Simulation summary

When a (100)-oriented surface of Zr₃Si₂ in P4/mbm (7.1 Å film) is calculated with PBE, the surface energy σ is 2.22 J/m2. When a (100)-oriented surface of T′-lanthanum copper oxide (5.9 Å film) is calculated with MACE-MPA-0 (machine-learned potential), the surface energy σ is 0.95 J/m2. When the (001) surface of TiB in Pnma (4.5 Å film) is calculated with SevenNet-l3i5 (machine-learned potential), the surface energy σ is 2.61 J/m2. We ran PET-MAD-S 1.6 (machine-learned potential) on a (112̄0)-oriented surface of ordered AlP₀.₂₅As₀.₅Sb₀.₂₅ in P3m1 (8.2 Å film) and found that its surface energy σ is 0.65 J/m2. We ran PBEsol on a (112̄0)-oriented surface of GaAlNAs in P3m1 (5.3 Å film) and found that its surface energy σ is 0.47 J/m2. We ran PET-MAD-S 1.6 (machine-learned potential) on a (100)-oriented surface of LaCu₂Ge₂ in I4/mmm (8.4 Å film) and found that its surface energy σ is 1.36 J/m2. We ran LDA on a (0001)-oriented surface of D019 MoCo₃ (8.2 Å film) (remark: doubtful: it includes the strain energy of another functional's geometry) and found that its surface energy σ is 3.43 J/m2. We ran SevenNet-0 (machine-learned potential) on a (001)-oriented surface of B1 cadmium monoxide (11.8 Å film) and found that its surface energy σ is 0.52 J/m2. In experiments on CdO (Fm-3m), the mean surface energy is 0.5 J/m² (rough surface enthalpy from heat of dissolution of powder, heat of solution calorimetry). When a (010)-oriented surface of AuCuSn₂ in Pnnm (10.9 Å film) is calculated with rev-vdW-DF2 (remark: doubtful: it includes the strain energy of another functional's geometry), the surface energy σ is 0.76 J/m2. We ran PET-MAD-S 1.6 (machine-learned potential) on a (001)-oriented surface of monoclinic hafnium(IV) oxide (5.3 Å film) and found that its surface energy σ is 1.48 J/m2. We ran PBE on a (100)-oriented surface of gamma-TiCu in P4/nmm (4.7 Å film) and found that its surface energy σ is 2.00 J/m2. We ran MACE-MPA-0 (machine-learned potential) on a (100)-oriented surface of KIn₄ in I4/mmm (9.9 Å film) and found that its surface energy σ is 0.38 J/m2.